At the transition-state theory on r2SCAN+rVV10 level, the reaction [C4H7O2]* + MoO2Cl2 → Cl* + [C4H7O2]MoO2Cl at a full inhibitor layer of butanoic acid (bound by nPrCOOH + OH* → C4H7O2* + H2O; 3.4 per nm²), less one molecule per cell, on amorphous SiO2 with 4.1 OH per nm² (1.45 nm² cell, gas at 10 Pa) (remark: not checked against measurements; from a constrained structure, not a true saddle; one patch of a glass that a learned potential made; the slab has a lower form; with estimated vibrations) shows a log10 of the attempt frequency for reaction from the adsorbed state in s⁻¹ at 400 °C of 13.2 and a log10 of the first-order rate constant for reaction of the adsorbed species, in s⁻¹, at 400 °C of 1.3.
According to transition-state theory on r2SCAN+rVV10, the reaction C6H11* + H2 → C6H12 + H* at a full inhibitor layer of 3-hexyne (bound by hexyne + H* → C6H11*; 3.0 per nm²) on m-ZrO2(-111) hydroxylated with 4.5 bridging OH nm⁻² (1.33 nm² surface unit cell, gas-phase pressure of 10 Pa) (remark: this method missed its lab check on layers' densities and losses; the adsorbed and transition states count from slightly different forms of the surface; the reference surface relaxed to a lower form; with estimated vibrations) has a log10 of the attempt frequency for reaction from the adsorbed state in s⁻¹ at 250 °C of 11.5 and a log10 of the first-order rate constant for reaction of the adsorbed species, in s⁻¹, at 250 °C of -15.2.
At the transition-state theory on r2SCAN+rVV10 level, the reaction O-H* + MoF6 → O-MoF5* + HF at a full inhibitor layer of butylphosphonic acid (bound by BuPO3H2 + OH* → PC4H10O3* + H2O; 5.4 per nm²), less one molecule per cell, on amorphous Al2O3 film surface with an areal OH density of 7.2/nm² (1.11 nm² surface unit cell, gas-phase pressure of 10 Pa) (remark: not checked against measurements; one patch of a glass that a learned potential made; the reference layer relaxed to a lower form; the slab has a lower form; with estimated vibrations) shows a log10 of the attempt frequency for reaction from the adsorbed state in s⁻¹ at 400 °C of 9.8 and a log10 of the first-order rate constant for reaction of the adsorbed species, in s⁻¹, at 400 °C of 3.3.
According to transition-state theory on r2SCAN+rVV10, the reaction CF3C2H4SH → C3H4F3S* + H* (by S-H scission) on amorphous HfO2 film surface with an areal OH density of 6.7/nm² (1.19 nm² surface unit cell, gas-phase pressure of 10 Pa) (remark: this method missed its lab check on sticking probabilities; one patch of a glass that a learned potential made; with estimated vibrations) has a log10 of the attempt frequency for reaction from the adsorbed state in s⁻¹ at 250 °C of 13.6 and a log10 of the first-order rate constant for reaction of the adsorbed species, in s⁻¹, at 250 °C of 12.9.
According to transition-state theory on r2SCAN+rVV10, the reaction HfCp(NMe2)3 → Hf(C5H5)(NMe2)2* + NMe2* (HfCp(NMe2)3 = (cyclopentadienyl)tris(dimethylamido)hafnium) at a full inhibitor layer of HCOOH (bound by HCOOH → CHO2* + ½ H2; 7.6 per nm²), less one molecule per cell, on bare Ru(0001) surface (1.57 nm² surface unit cell, gas-phase pressure of 10 Pa) (remark: not checked against measurements; an unconfirmed saddle; the inhibitors move aside, over an unknown barrier; with estimated vibrations) has a log10 of the attempt frequency for reaction from the adsorbed state in s⁻¹ at 250 °C of 8.4 and a log10 of the first-order rate constant for reaction of the adsorbed species, in s⁻¹, at 250 °C of -9.7.
At the transition-state theory on r2SCAN+rVV10 level, the reaction N-[C4H8O]* + Hf(MeCp)2Me(OMe) → N-Hf(MeCp)2(OMe)* + [C4H8O]Me* (Hf(MeCp)2Me(OMe) = methoxo(methyl)bis(methylcyclopentadienyl)hafnium) at a full inhibitor layer of butanal (bound by butanal → C4H8O*; 0.9 per nm²) on amorphous Si3N4 with 4.3×10¹⁴ cm⁻² NH2 and 4.3×10¹⁴ cm⁻² NH (1.16 nm² surface unit cell, gas-phase pressure of 10 Pa) (remark: not checked against measurements; a structure isn't fully relaxed; from a constrained structure, not a true saddle; its edge-sharing tetrahedra may be unusually reactive; one patch of a glass that a learned potential made; the slab has a lower form; with estimated vibrations) shows a log10 of the attempt frequency for reaction from the adsorbed state in s⁻¹ at 250 °C of 10.5 and a log10 of the first-order rate constant for reaction of the adsorbed species, in s⁻¹, at 250 °C of -32.4.
At the transition-state theory on r2SCAN+rVV10 level, the reaction Ru(EtCp)(NC4H4) → Ru(EtCp)* + NC4H4* (Ru(EtCp)(NC4H4) = (ethylcyclopentadienyl)(pyrrolyl)ruthenium) on bare Co(0001) surface (0.84 nm² surface unit cell, gas-phase pressure of 10 Pa) (remark: this method missed its lab check on sticking probabilities; crowded by its periodic images; from a constrained structure, not a true saddle; the adsorbed molecule has a nearly broken bond; with estimated vibrations) shows a log10 of the attempt frequency for reaction from the adsorbed state in s⁻¹ at 250 °C of 13.8 and a log10 of the first-order rate constant for reaction of the adsorbed species, in s⁻¹, at 250 °C of 5.2.
At the transition-state theory on r2SCAN+rVV10 level, the reaction MoCl5 → MoCl5* (between the inhibitors) at a full inhibitor layer of acetic acid (bound by AcOH → C2H3O2* + ½ H2; 6.7 per nm²), less one molecule per cell, on bare Cu(111) surface (1.48 nm² surface unit cell, gas-phase pressure of 10 Pa) (remark: not checked against measurements; from a constrained structure, not a true saddle; the adsorbed precursor is ionized, so this holds only at about one per cell; the inhibitors move aside, over an unknown barrier; the top may be a constrained point on the way into the layer; with estimated vibrations) shows a log10 of the attempt frequency for reaction from the adsorbed state in s⁻¹ at 400 °C of 12.2 and a log10 of the first-order rate constant for reaction of the adsorbed species, in s⁻¹, at 400 °C of 10.3.
At the transition-state theory on r2SCAN+rVV10 level, the reaction Mo(MeCp)(CO)2(NO) → MoC8H7NO3* (in which the surface's Si-Si bond parts; Mo(MeCp)(CO)2(NO) = dicarbonyl(methylcyclopentadienyl)(nitrosyl)molybdenum) on Si(100)-(2×1):H with one H per dimer atom (1.18 nm² surface unit cell, gas-phase pressure of 10 Pa) (remark: this method missed its lab check on sticking probabilities; a higher saddle may lie on the way; with estimated vibrations) shows a log10 of the attempt frequency for reaction from the adsorbed state in s⁻¹ at 250 °C of 12.7 and a log10 of the first-order rate constant for reaction of the adsorbed species, in s⁻¹, at 250 °C of -11.5.
At the transition-state theory on r2SCAN+rVV10 level, the reaction iPrOH → C3H7O* + H* (by C-H scission; iPrOH = isopropanol) on bare W(110) surface (1.13 nm² surface unit cell, gas-phase pressure of 10 Pa) (remark: this method missed its lab check on sticking probabilities; a lower path may exist; with estimated vibrations) shows a log10 of the attempt frequency for reaction from the adsorbed state in s⁻¹ at 250 °C of 12.4 and a log10 of the first-order rate constant for reaction of the adsorbed species, in s⁻¹, at 250 °C of 7.7.
At the transition-state theory on r2SCAN+rVV10 level, the reaction O-[C4H12NSi]* + Hf(NMe2)4 → O-Hf(NMe2)3* + [C4H12NSi]NMe2 (Hf(NMe2)4 = tetrakis(dimethylamido)hafnium) at a full inhibitor layer of bis(dimethylamino)dimethylsilane (bound by SiMe2(NMe2)2 + H* → SiC4H12N* + C2H7N; 3.1 per nm²) on amorphous Ta2O5 film surface with an areal OH density of 4.7/nm² (1.27 nm² surface unit cell, gas-phase pressure of 10 Pa) (remark: not checked against measurements; a higher saddle may lie on the way; an unconfirmed saddle; one patch of a glass that a learned potential made; the slab has a lower form; with estimated vibrations) shows a log10 of the attempt frequency for reaction from the adsorbed state in s⁻¹ at 250 °C of 8.5.
At the transition-state theory on r2SCAN+rVV10 level, the reaction [C4H10O3P]* + Ru(tmm)(CO)3 → [C4H10O3P]Ru(tmm)(CO)2* + CO (Ru(tmm)(CO)3 = tricarbonyl(trimethylenemethane)ruthenium) at a full inhibitor layer of butylphosphonic acid (bound by BuPO3H2 + OH* → PC4H10O3* + H2O; 1.4 per nm²) on W native oxide, modeled as a-WO3 with 4.1 OH/nm² (1.46 nm² surface unit cell, gas-phase pressure of 10 Pa) (remark: not checked against measurements; from a constrained structure, not a true saddle; its electronic state is in doubt; may be too low, as electrons probably enter the slab's coarsely sampled conduction band; one patch of a glass that a learned potential made; with estimated vibrations) shows a log10 of the attempt frequency for reaction from the adsorbed state in s⁻¹ at 250 °C of 12.6 and a log10 of the first-order rate constant for reaction of the adsorbed species, in s⁻¹, at 250 °C of -7.7.
At the transition-state theory on r2SCAN+rVV10 level, the reaction N-H* + SiCl4 → N-SiCl3* + HCl on amorphous Si2N2O with 1.7 NH2, 3.4 OH and 3.4 NH per nm² (1.18 nm² cell, gas at 10 Pa) (remark: this method missed its lab check on sticking probabilities; its edge-sharing tetrahedra may be unusually reactive; one patch of a glass that a learned potential made; the slab has a lower form) shows a log10 of the attempt frequency for reaction from the adsorbed state in s⁻¹ at 250 °C of 10.8 and a log10 of the first-order rate constant for reaction of the adsorbed species, in s⁻¹, at 250 °C of 6.4.
At the transition-state theory on r2SCAN+rVV10 level, the reaction Ru(dmbd)(CO)2* + H2 → RuH(CO)2(dmbd·H)* (and then RuC8H12O2 leaves to the gas) on Ru(dmbd)(CO)2* on a-TiO2 (4.1 OH per nm²), formed via Ru(dmbd)(CO)3 → Ru(dmbd)(CO)2* + CO (1.46 nm² surface unit cell, gas-phase pressure of 10 Pa) (remark: not checked against measurements; a lower path may exist; one patch of a glass that a learned potential made; the saddle may be that of another motion) shows a log10 of the attempt frequency for reaction from the adsorbed state in s⁻¹ at 250 °C of 14.2 and a log10 of the first-order rate constant for reaction of the adsorbed species, in s⁻¹, at 250 °C of 5.0.
At the transition-state theory on r2SCAN+rVV10 level, the reaction toluidine → C7H8N* + H* (by N-H scission; toluidine = p-toluidine) on bare Mo(110) (1.12 nm² cell, gas at 10 Pa) (remark: this method missed its lab check on sticking probabilities; with estimated vibrations) shows a log10 of the attempt frequency for reaction from the adsorbed state in s⁻¹ at 250 °C of 12.6 and a log10 of the first-order rate constant for reaction of the adsorbed species, in s⁻¹, at 250 °C of 5.2.
At the transition-state theory on r2SCAN+rVV10 level, the reaction O-[C6H11]* + MoCl5 → O-MoCl4* + [C6H11]Cl at a full inhibitor layer of 3-hexyne (bound by hexyne + H* → C6H11*; 2.7 per nm²), less one molecule per cell, on amorphous MoO3 with 4.1 OH per nm² (a model of molybdenum's native oxide) (1.46 nm² cell, gas at 10 Pa) (remark: not checked against measurements; from a constrained structure, not a true saddle; one patch of a glass that a learned potential made; with estimated vibrations) shows a log10 of the attempt frequency for reaction from the adsorbed state in s⁻¹ at 400 °C of 13.2 and a log10 of the first-order rate constant for reaction of the adsorbed species, in s⁻¹, at 400 °C of -2.9.